{"compound": "zinc-blende ZnS (110) surface", "system": "17.0 Å film", "method": "DFT-PBEsol", "surface formation energy [J/m²]": 0.53}
{"compound": "monoclinic GaScAl2B2N6", "space_group": "Cm", "method": "DFT-PBEsol", "me* [m₀]": 0.92}